Computed values

With TASK, we obtain for a Si dangling bond (backed by three N) near the interface of Si3N4 on the polar faces of GaN (5.1 Å into the amorphous Si3N4 from interface 2, the N face, (000-1), of GaN against Si3N4) (remark: one site in one model; the same calculation in HSE06 missed its lab check) an effective correlation energy U (negative for negative-U behavior), charge state 0 of 1.57 eV.